Calculated properties

Compound, System, Theory, Remark, Result
amorphous indium gallium zinc oxide with an atomic ratio of In:Ga:Zn = 1:4:1, "O atom (bonded to 2 Ga and 2 Zn; 3.70 Å from the defect) at interstitial H (charge -1; as a hydroxyl; nearest metals Ga at 2.4 Å, Ga at 2.4 Å, Ga at 2.5 Å, In at 2.7 Å and In at 2.9 Å)", HSE06 on r²SCAN geometries, "such values missed their lab check; a learned potential made the glass; metals trap two of the electrons, and in HSE06 such forms are almost never as stable as charge +1; includes a lasting rearrangement of the glass", NQCC C_Q for ¹⁷O -2.47 MHz
amorphous indium gallium zinc oxide with an atomic ratio of In:Ga:Zn = 3:1:1, "O atom (bonded to 3 In and 1 Ga; 3.30 Å from the defect) at an O vacancy (charge 0; the missing O was bonded to 2 In and 1 Ga; nearest metals Ga at 1.6 Å, In at 1.9 Å, In at 2.6 Å, In at 3.5 Å and In at 3.7 Å)", LAK on r²SCAN geometries, "such values missed their lab check; a learned potential made the glass; it may ionize in a larger cell; the sign means little, as η is near 1", NQCC C_Q for ¹⁷O 2.40 MHz
amorphous indium gallium zinc oxide with an atomic ratio of In:Ga:Zn = 1:2:1, "O atom (bonded to 1 In, 1 Ga and 2 Zn; 3.44 Å from the defect) at interstitial H (charge +1; as a hydroxyl; nearest metals Ga at 2.4 Å, Ga at 2.4 Å, Ga at 2.7 Å, Ga at 2.8 Å and Ga at 3.2 Å)", LAK on r²SCAN geometries, such values missed their lab check; a learned potential made the glass; includes a lasting rearrangement of the glass, NQCC C_Q for ¹⁷O -2.66 MHz
amorphous In-Ga-Zn oxide (In:Ga:Zn = 1:1:2), "O atom (bonded to 1 In and 2 Ga; 2.73 Å from the defect) at an O vacancy holding one H (charge +1; as H on metal; the missing O was bonded to 2 Ga and 1 Zn; nearest metals Ga at 1.7 Å, Ga at 1.9 Å, Zn at 2.0 Å, In at 3.2 Å and Zn at 3.4 Å)", LAK on r²SCAN geometries, such values missed their lab check; a learned potential made the glass, NQCC C_Q for ¹⁷O 5.87 MHz
amorphous indium gallium zinc oxide with an atomic ratio of In:Ga:Zn = 4:1:1, "O atom (bonded to 2 In, 1 Ga and 1 Zn; 3.74 Å from the defect) at interstitial H (charge -1; as H on metal; nearest metals In at 1.8 Å, In at 2.5 Å, In at 2.9 Å, Zn at 3.3 Å and Zn at 3.5 Å)", LAK on r²SCAN geometries, such values missed their lab check; a learned potential made the glass; usually not the lowest form at this charge; includes a lasting rearrangement of the glass, NQCC C_Q for ¹⁷O -2.02 MHz
amorphous indium gallium zinc oxide with an atomic ratio of In:Ga:Zn = 1:3:2, "O atom (bonded to 1 In, 1 Ga and 1 Zn; 2.78 Å from the defect) at an O vacancy holding two H (charge 0; as two H on metals; the missing O was bonded to 2 Ga and 1 Zn; nearest metals Ga at 1.9 Å, Ga at 2.0 Å, Zn at 2.2 Å, Ga at 3.1 Å and Ga at 3.2 Å)", r²SCAN, such values missed their lab check; a learned potential made the glass, NQCC C_Q for ¹⁷O 4.67 MHz; EFG asymmetry parameter η 0.75
a-InGaZnO₄ obtained at a quenching rate of 270 K ps⁻¹, "O atom (bonded to 1 In and 2 Ga; 3.47 Å from the defect) at an O vacancy holding one H (charge +1; as H on metal; the missing O was bonded to 2 In and 1 Ga; nearest metals Ga at 1.9 Å, In at 2.1 Å, In at 2.5 Å, Ga at 3.5 Å and In at 3.5 Å)", r²SCAN, such values missed their lab check; a learned potential made the glass, NQCC C_Q for ¹⁷O 5.48 MHz; EFG asymmetry parameter η 0.53
amorphous Ga-Zn oxide (Ga:Zn = 1:1), "O atom (bonded to 1 Ga and 2 Zn; 2.44 Å from the defect) at interstitial H (charge +1; as a hydroxyl; nearest metals Zn at 2.4 Å, Zn at 2.4 Å, Zn at 2.5 Å, Ga at 2.6 Å and Ga at 2.7 Å)", LAK on r²SCAN geometries, "such values missed their lab check; a learned potential made the glass; includes a lasting rearrangement of the glass; the sign means little, as η is near 1", NQCC C_Q for ¹⁷O -4.78 MHz
In-Zn-O in the amorphous phase (In:Zn at. ratio 5:1), "O atom (bonded to 3 In; to 4 In without the defect; 2.98 Å from the defect) at interstitial H (charge -1; as H on metal; nearest metals In at 1.8 Å, In at 2.6 Å, In at 2.7 Å, In at 3.0 Å and In at 3.1 Å)", r²SCAN, such values missed their lab check; a learned potential made the glass; usually not the lowest form at this charge, NQCC C_Q for ¹⁷O 3.43 MHz; EFG asymmetry parameter η 0.56
amorphous indium gallium zinc oxide with an atomic ratio of In:Ga:Zn = 1:3:6, "O atom (bonded to 1 Ga and 3 Zn; 3.17 Å from the defect) at an O vacancy holding two H (charge +2; as one H on metal and a hydroxyl; the missing O was bonded to 1 Ga and 3 Zn; nearest metals Ga at 1.8 Å, Zn at 2.1 Å, Zn at 2.3 Å, Zn at 2.8 Å and Zn at 3.3 Å)", LAK on r²SCAN geometries, such values missed their lab check; a learned potential made the glass; the structure isn't a minimum in HSE06, NQCC C_Q for ¹⁷O -2.56 MHz
amorphous indium gallium zinc oxide with an atomic ratio of In:Ga:Zn = 4:2:3, "O atom (bonded to 2 In, 1 Ga and 1 Zn; 3.48 Å from the defect) at interstitial H (charge +1; as a hydroxyl; nearest metals Ga at 2.3 Å, Zn at 2.4 Å, Ga at 2.8 Å, In at 3.1 Å and Zn at 3.2 Å)", r²SCAN, such values missed their lab check; a learned potential made the glass, NQCC C_Q for ¹⁷O 2.67 MHz; EFG asymmetry parameter η 0.68
amorphous indium gallium zinc oxide with an atomic ratio of In:Ga:Zn = 10:1:1, "O atom (of a hydroxyl; neighbours In at 2.29 Å (which has 6 O), In at 2.34 Å (6 O), In at 2.43 Å (6 O); H at 0.974 Å; 0.97 Å from the defect) at interstitial H (charge +1; as a hydroxyl; nearest metals In at 2.6 Å, In at 2.7 Å, In at 2.7 Å, Ga at 2.9 Å and In at 3.0 Å)", HSE06 on r²SCAN geometries, such values missed their lab check; a learned potential made the glass, NQCC C_Q for ¹⁷O -6.14 MHz; EFG asymmetry parameter η 0.79
amorphous indium gallium zinc oxide with an atomic ratio of In:Ga:Zn = 2:1:1, "O atom (bonded to 2 In and 1 Ga; to 1 In, 1 Ga and 1 Zn without the defect; 2.17 Å from the defect) at an O vacancy holding one H (charge -1; as H on metal; the missing O was bonded to 3 In and 1 Ga; nearest metals In at 1.8 Å, In at 2.4 Å, Ga at 2.6 Å, In at 3.5 Å and In at 3.6 Å)", HSE06 on r²SCAN geometries, "such values missed their lab check; a learned potential made the glass; it may ionize in a larger cell; metals trap two of the electrons, and in HSE06 such forms are almost never as stable as charge +1; includes a lasting rearrangement of the glass", NQCC C_Q for ¹⁷O 5.48 MHz
amorphous indium gallium zinc oxide with an atomic ratio of In:Ga:Zn = 2:2:1, "O atom (bonded to 2 In and 1 Zn; to 3 In and 1 Zn without the defect; 1.81 Å from the defect) at interstitial H (charge -1; as a hydroxyl; nearest metals In at 2.5 Å, Zn at 2.5 Å, In at 2.9 Å, Zn at 3.0 Å and In at 3.2 Å)", LAK on r²SCAN geometries, "such values missed their lab check; a learned potential made the glass; metals trap two of the electrons, and in HSE06 such forms are almost never as stable as charge +1; includes a lasting rearrangement of the glass", NQCC C_Q for ¹⁷O -3.23 MHz
amorphous indium gallium zinc oxide with an atomic ratio of In:Ga:Zn = 2:3:1, "O atom (bonded to 1 In, 2 Ga and 1 Zn; 3.75 Å from the defect) at interstitial H (charge -1; as H on metal; nearest metals Zn at 1.6 Å, Ga at 2.6 Å, Ga at 2.7 Å, Ga at 3.1 Å and Ga at 3.1 Å)", HSE06 on r²SCAN geometries, "such values missed their lab check; a learned potential made the glass; usually not the lowest form at this charge; the sign means little, as η is near 1", NQCC C_Q for ¹⁷O -3.46 MHz
amorphous indium gallium zinc oxide with an atomic ratio of In:Ga:Zn = 1:1:4, "O atom (bonded to 1 Ga and 3 Zn; 3.62 Å from the defect) at interstitial H (charge +1; as a hydroxyl; nearest metals Zn at 2.3 Å, Zn at 2.4 Å, Zn at 2.4 Å, In at 2.5 Å and Zn at 2.6 Å)", r²SCAN, such values missed their lab check; a learned potential made the glass; includes a lasting rearrangement of the glass, NQCC C_Q for ¹⁷O -1.64 MHz; EFG asymmetry parameter η 0.25
amorphous indium gallium zinc oxide with an atomic ratio of In:Ga:Zn = 5:1:6, "O atom (neighbours Zn at 1.96 Å (which has 4 O), Zn at 2.02 Å (4 O), In at 2.09 Å (4 O), Zn at 2.10 Å (4 O); 2.3 Å from the defect) at an O vacancy (charge 0; the missing O was bonded to 2 In and 2 Zn; nearest metals Zn at 2.1 Å, In at 2.3 Å, Zn at 2.3 Å, In at 2.5 Å and Zn at 2.9 Å)", HSE06 on r²SCAN geometries, such values missed their lab check; a learned potential made the glass; it may ionize in a larger cell, NQCC C_Q for ¹⁷O -2.40 MHz; EFG asymmetry parameter η 0.38
amorphous indium gallium zinc oxide with an atomic ratio of In:Ga:Zn = 2:1:3, "O atom (bonded to 2 In and 2 Zn at 1.94 to 2.32 Å) (the lower in coupling of 2 such), quenched structure 2, no defects", LAK on r²SCAN geometries, such values missed their lab check; a learned potential made the glass, NQCC C_Q for ¹⁷O -1.77 MHz
In-Zn-O in the amorphous phase (In:Zn at. ratio 1:1), "O atom (bonded to 3 In and 1 Zn at 1.94 to 2.19 Å), quenched structure 3, no defects", r²SCAN with semicore states, such values missed their lab check; a learned potential made the glass, NQCC C_Q for ¹⁷O 2.25 MHz
Ga-Zn-O in the amorphous phase (Ga:Zn at. ratio 2:1), "O atom (bonded to 2 Ga and 2 Zn; to 2 Ga and 1 Zn without the defect; 2.89 Å from the defect) at an O vacancy holding one H (charge -1; as H on metal; the missing O was bonded to 3 Ga; nearest metals Ga at 1.8 Å, Ga at 2.4 Å, Ga at 2.5 Å, Ga at 2.6 Å and Zn at 3.0 Å)", LAK on r²SCAN geometries, "such values missed their lab check; a learned potential made the glass; metals trap two of the electrons, and in HSE06 such forms are almost never as stable as charge +1", NQCC C_Q for ¹⁷O 2.37 MHz
amorphous In-Ga oxide (In:Ga = 1:2), "O atom (neighbours Ga at 1.89 Å (which has 5 O), Ga at 1.93 Å (5 O), In at 2.05 Å (4 O); 3.0 Å from the defect) at an O vacancy holding two H (charge 0; as two H on metals; the missing O was bonded to 1 In and 2 Ga; nearest metals Ga at 1.9 Å, In at 2.4 Å, In at 3.1 Å, Ga at 3.3 Å and Ga at 3.4 Å)", LAK on r²SCAN geometries, such values missed their lab check; a learned potential made the glass; includes a lasting rearrangement of the glass, NQCC C_Q for ¹⁷O 2.94 MHz; EFG asymmetry parameter η 0.42
In-Ga-O in the amorphous phase (In:Ga at. ratio 1:1), "O atom (bonded to 1 In and 2 Ga; to 2 In and 2 Ga without the defect; 3.51 Å from the defect) at an O vacancy holding one H (charge +1; as H on metal; the missing O was bonded to 3 In and 1 Ga; nearest metals Ga at 1.8 Å, In at 2.3 Å, In at 2.4 Å, Ga at 3.2 Å and In at 3.3 Å)", r²SCAN, such values missed their lab check; a learned potential made the glass, NQCC C_Q for ¹⁷O 2.89 MHz; EFG asymmetry parameter η 0.36
amorphous In-Ga-Zn oxide (In:Ga:Zn = 5:1:3), "O atom (bonded to 2 In and 1 Ga at 1.80 to 2.19 Å), defect-free, quenched sample 1", LAK on r²SCAN geometries, such values missed their lab check; a learned potential made the glass, NQCC C_Q for ¹⁷O 3.86 MHz
amorphous indium gallium zinc oxide with an atomic ratio of In:Ga:Zn = 3:2:1, "O atom (bonded to 3 In and 1 Zn at 2.06 to 2.27 Å), quenched structure 2, no defects", r²SCAN, such values missed their lab check; a learned potential made the glass, NQCC C_Q for ¹⁷O 2.59 MHz; EFG asymmetry parameter η 0.76
amorphous indium gallium zinc oxide with an atomic ratio of In:Ga:Zn = 3:1:2, "O atom (bonded to 3 In at 2.05 to 2.20 Å), quenched structure 3, no defects", r²SCAN, such values missed their lab check; a learned potential made the glass, NQCC C_Q for ¹⁷O 3.08 MHz; EFG asymmetry parameter η 0.35
amorphous Ga-Zn oxide (Ga:Zn = 1:5), "O atom (bonded to 4 Zn; 3.45 Å from the defect) at an O vacancy (charge +2; the missing O was bonded to 4 Zn; nearest metals Zn at 2.3 Å, Zn at 2.7 Å, Zn at 2.8 Å, Zn at 3.4 Å and Zn at 3.7 Å)", HSE06 on r²SCAN geometries, "such values missed their lab check; a learned potential made the glass; the sign means little, as η is near 1", NQCC C_Q for ¹⁷O -2.09 MHz